Simulation summary

## NaSbS2 (space group P4/mmm)
r2SCAN+D3(BJ) results
remark: doubtful: it includes the strain energy of another functional's geometry
structural energy difference relative to the C2/m form: 104.0 meV/atom

## CdI2-type silicon(IV) sulfide
mBEEF results
remark: doubtful: it includes the strain energy of another functional's geometry
structural energy difference relative to the C2/m form: -167.6 meV/atom